Ca₃Cr₂Si₃O₁₂ [Ia-3d] by HSE06+D3 (remark: in its own antiferromagnetic order) → magnetic moment per atom 0.00 μB per atom